Calculated properties

Crystal; System; Method; Remark; Result
a free neutral Sn atom; lowest spin-unrestricted state found; scalar-relativistic r2SCAN; -; "net number of unpaired spins 2; highest occupied orbital energy -4.41 eV"
two-atom system of uncharged H and Pb in free space; lowest electronic state found, unrestricted calculation; scalar-relativistic ωB97M-V; unlike r2SCAN's; net number of unpaired spins (0.8 Å apart) 1
an isolated pair of neutral I and Pt atoms; lowest electronic state found, spin-unrestricted; scalar-relativistic r2SCAN; -; "net number of unpaired spins (1.5 Å apart) 1; net number of unpaired spins (1.6 Å apart) 1; net number of unpaired spins (1.8 Å apart) 1; net number of unpaired spins (2 Å apart) 1; net number of unpaired spins (2.2 Å apart) 1"
two-atom system of uncharged C and Ta in free space; lowest electronic state found, unrestricted calculation; scalar-relativistic r2SCAN; spin-contaminated, so the true ground state's may differ; "net number of unpaired spins (1.1 Å apart) 1; net number of unpaired spins (1.2 Å apart) 1; net number of unpaired spins (1.3 Å apart) 1; net number of unpaired spins (1.4 Å apart) 1; net number of unpaired spins (1.5 Å apart) 1"
two-atom system of uncharged O and Ne in free space; lowest electronic state found, unrestricted calculation; scalar-relativistic MP2; unlike r2SCAN's; "net number of unpaired spins (0.2 Å apart) 0.00; net number of unpaired spins (0.45 Å apart) 2"
two-atom system of uncharged Fe and Re in free space; lowest electronic state found, unrestricted calculation; scalar-relativistic PBE0; unlike r2SCAN's; net number of unpaired spins (1.8 Å apart) 5
two-atom system of uncharged He and Ru in free space; lowest electronic state found, unrestricted calculation; scalar-relativistic CCSD(T); unlike r2SCAN's; "net number of unpaired spins (0.125 Å apart) 0.00; net number of unpaired spins (0.15 Å apart) 0.00"
two-atom system of uncharged Br and Sn in free space; lowest electronic state found, unrestricted calculation; scalar-relativistic LDA; unlike r2SCAN's; net number of unpaired spins (0.3 Å apart) 1
two-atom system of uncharged Co and W in free space; lowest electronic state found, unrestricted calculation; scalar-relativistic r2SCAN; -; "net number of unpaired spins (0.7 Å apart) 5; net number of unpaired spins (0.8 Å apart) 3; net number of unpaired spins (0.9 Å apart) 3; net number of unpaired spins (1 Å apart) 3; net number of unpaired spins (1.1 Å apart) 3; net number of unpaired spins (1.2 Å apart) 3"
an isolated pair of neutral Rh and In atoms; lowest electronic state found, spin-unrestricted; scalar-relativistic r2SCAN; spin-contaminated, so the true ground state's may differ; "net number of unpaired spins (0.35 Å apart) 2; net number of unpaired spins (2 Å apart) 0.00"
two-atom system of uncharged V and Sr in free space; lowest electronic state found, unrestricted calculation; scalar-relativistic r2SCAN; spin-contaminated, so the true ground state's may differ; "net number of unpaired spins (2 Å apart) 5; net number of unpaired spins (2.2 Å apart) 5; net number of unpaired spins (2.4 Å apart) 5; net number of unpaired spins (2.6 Å apart) 5"
two-atom system of uncharged Mo and Ba in free space; lowest electronic state found, unrestricted calculation; scalar-relativistic r2SCAN; spin-contaminated, so the true ground state's may differ; "net number of unpaired spins (1.5 Å apart) 0.00; net number of unpaired spins (1.6 Å apart) 0.00; net number of unpaired spins (1.8 Å apart) 0.00; net number of unpaired spins (2 Å apart) 0.00; net number of unpaired spins (2.4 Å apart) 4; net number of unpaired spins (2.6 Å apart) 4"
two-atom system of uncharged Sc and La in free space; lowest electronic state found, unrestricted calculation; scalar-relativistic MP2; unlike r2SCAN's; "net number of unpaired spins (1.4 Å apart) 2; net number of unpaired spins (1.8 Å apart) 0.00; net number of unpaired spins (2.4 Å apart) 2"
two-atom system of uncharged Be and La in free space; lowest electronic state found, unrestricted calculation; scalar-relativistic r2SCAN; spin-contaminated, so the true ground state's may differ; "net number of unpaired spins (0.5 Å apart) 1; net number of unpaired spins (1.8 Å apart) 1; net number of unpaired spins (2 Å apart) 3; net number of unpaired spins (2.2 Å apart) 3"
two-atom system of uncharged B and Co in free space; lowest electronic state found, unrestricted calculation; scalar-relativistic CCSD(T); unlike r2SCAN's; "net number of unpaired spins (0.2 Å apart) 0.00; net number of unpaired spins (0.4 Å apart) 0.00; net number of unpaired spins (0.45 Å apart) 0.00; net number of unpaired spins (0.5 Å apart) 0.00; net number of unpaired spins (0.6 Å apart) 0.00; net number of unpaired spins (1.3 Å apart) 0.00"
two-atom system of uncharged Zn and Ba in free space; lowest electronic state found, unrestricted calculation; scalar-relativistic r2SCAN; -; "net number of unpaired spins (1.6 Å apart) 2; net number of unpaired spins (1.8 Å apart) 2; net number of unpaired spins (2 Å apart) 2; net number of unpaired spins (2.2 Å apart) 2; net number of unpaired spins (2.4 Å apart) 2; net number of unpaired spins (2.6 Å apart) 2"
an isolated pair of neutral Sb and Ta atoms; lowest electronic state found, spin-unrestricted; scalar-relativistic r2SCAN; -; "net number of unpaired spins (1 Å apart) 0.00; net number of unpaired spins (1.1 Å apart) 2; net number of unpaired spins (1.2 Å apart) 2; net number of unpaired spins (1.3 Å apart) 2; net number of unpaired spins (1.8 Å apart) 2; net number of unpaired spins (2 Å apart) 2"
two-atom system of uncharged S and Cs in free space; lowest electronic state found, unrestricted calculation; scalar-relativistic CCSD(T); unlike r2SCAN's; net number of unpaired spins (0.6 Å apart) 3
two-atom system of uncharged Ar and Ta in free space; lowest electronic state found, unrestricted calculation; scalar-relativistic r2SCAN; -; "net number of unpaired spins (1.3 Å apart) 3; net number of unpaired spins (1.4 Å apart) 3; net number of unpaired spins (1.5 Å apart) 3; net number of unpaired spins (1.6 Å apart) 3; net number of unpaired spins (1.8 Å apart) 3; net number of unpaired spins (2 Å apart) 3"
two-atom system of uncharged Ta and Bi in free space; lowest electronic state found, unrestricted calculation; scalar-relativistic CCSD(T); unlike r2SCAN's; "net number of unpaired spins (2 Å apart) 0.00; net number of unpaired spins (2.2 Å apart) 0.00; net number of unpaired spins (2.4 Å apart) 0.00"
two-atom system of uncharged Zn and Sn in free space; lowest electronic state found, unrestricted calculation; scalar-relativistic r2SCAN; -; net number of unpaired spins (2.4 Å apart) 2
an isolated pair of neutral Mn and Sr atoms; lowest electronic state found, spin-unrestricted; scalar-relativistic r2SCAN; -; "net number of unpaired spins (1.2 Å apart) 1; net number of unpaired spins (1.3 Å apart) 1; net number of unpaired spins (1.4 Å apart) 1; net number of unpaired spins (1.5 Å apart) 1; net number of unpaired spins (1.6 Å apart) 3"
two-atom system of uncharged Cr and Y in free space; lowest electronic state found, unrestricted calculation; scalar-relativistic r2SCAN; -; "net number of unpaired spins (0.6 Å apart) 1; net number of unpaired spins (0.7 Å apart) 1; net number of unpaired spins (0.8 Å apart) 1; net number of unpaired spins (0.9 Å apart) 1; net number of unpaired spins (1 Å apart) 1; net number of unpaired spins (1.1 Å apart) 1"
two-atom system of uncharged Ag and Tl in free space; lowest electronic state found, unrestricted calculation; scalar-relativistic r2SCAN; -; "net number of unpaired spins (0.9 Å apart) 2; net number of unpaired spins (1 Å apart) 2; net number of unpaired spins (1.1 Å apart) 2; net number of unpaired spins (1.2 Å apart) 2; net number of unpaired spins (1.3 Å apart) 2; net number of unpaired spins (1.4 Å apart) 2"
two-atom system of uncharged Na and Lu in free space; lowest electronic state found, unrestricted calculation; scalar-relativistic r2SCAN; spin-contaminated, so the true ground state's may differ; "net number of unpaired spins (0.8 Å apart) 0.00; net number of unpaired spins (0.9 Å apart) 0.00; net number of unpaired spins (1 Å apart) 0.00; net number of unpaired spins (1.1 Å apart) 0.00; net number of unpaired spins (1.2 Å apart) 0.00; net number of unpaired spins (1.3 Å apart) 0.00"
two-atom system of uncharged O and Kr in free space; lowest electronic state found, unrestricted calculation; scalar-relativistic r2SCAN; -; "net number of unpaired spins (0.6 Å apart) 0.00; net number of unpaired spins (0.7 Å apart) 0.00; net number of unpaired spins (0.8 Å apart) 0.00; net number of unpaired spins (0.9 Å apart) 0.00; net number of unpaired spins (1 Å apart) 0.00; net number of unpaired spins (1.1 Å apart) 0.00"
two-atom system of uncharged Ne and Ti in free space; lowest electronic state found, unrestricted calculation; scalar-relativistic Hartree-Fock; unlike r2SCAN's; "net number of unpaired spins (0.2 Å apart) 2; net number of unpaired spins (0.6 Å apart) 4; net number of unpaired spins (0.7 Å apart) 4; net number of unpaired spins (0.8 Å apart) 4; net number of unpaired spins (0.9 Å apart) 4; net number of unpaired spins (1.8 Å apart) 2"
two-atom system of uncharged Tc and I in free space; lowest electronic state found, unrestricted calculation; scalar-relativistic MP2; unlike r2SCAN's; net number of unpaired spins (1.5 Å apart) 0.00
an isolated pair of neutral Ca and Cu atoms; lowest electronic state found, spin-unrestricted; scalar-relativistic r2SCAN; -; "net number of unpaired spins (1.1 Å apart) 1; net number of unpaired spins (1.2 Å apart) 1; net number of unpaired spins (1.3 Å apart) 1; net number of unpaired spins (1.4 Å apart) 1; net number of unpaired spins (1.5 Å apart) 1; net number of unpaired spins (1.6 Å apart) 1"
an isolated pair of neutral Cl and Cs atoms; lowest electronic state found, spin-unrestricted; scalar-relativistic Hartree-Fock; unlike r2SCAN's; "net number of unpaired spins (0.45 Å apart) 2; net number of unpaired spins (1.3 Å apart) 0.00"
an isolated pair of neutral O and Nb atoms; lowest electronic state found, spin-unrestricted; scalar-relativistic r2SCAN; -; "net number of unpaired spins (0.15 Å apart) 1; net number of unpaired spins (0.2 Å apart) 1; net number of unpaired spins (0.25 Å apart) 1; net number of unpaired spins (0.3 Å apart) 1; net number of unpaired spins (0.35 Å apart) 1; net number of unpaired spins (0.4 Å apart) 1"
two-atom system of uncharged V and Tc in free space; lowest electronic state found, unrestricted calculation; scalar-relativistic ωB97M-V; unlike r2SCAN's; "net number of unpaired spins (0.45 Å apart) 2; net number of unpaired spins (0.5 Å apart) 2"